Computed values

Compound; Space group; Case; Method; Result
tetragonal NiMo₂O₆; #136; double counting: following, bands: r2scan, kelvin: 600; r²SCAN+DMFT at 600 K; proportion of states on the magnetic ions at that gap's poorer edge 77 %
cubic MnS₂; #205; -; LDA; "shear modulus G 107 GPa; modulus of elasticity 268 GPa"
cubic NbFeBe₄; #216; -; r²SCAN; V/N 10 A^3/atom
monoclinic NiIn₂O₅; #12; -; r²SCAN+U; V/N 11 A^3/atom
NaAl(CO3)2; R-3; -; HSE; calculated minimum direct band gap 7.48 eV
tetragonal Mn₄SiO₁₀; #113; -; r²SCAN+U; B_0 260 GPa
monoclinic Hf₃TiN; #12; -; r²SCAN; net magnetization 0.0 μ_B/atom
monoclinic AlB₈; #12; -; r²SCAN; "decomposition energy (negative if stable) 22 meV atom⁻¹; energy of cohesion 5.92 eV per atom; total DOS at the Fermi energy 0.02 per eV per atom"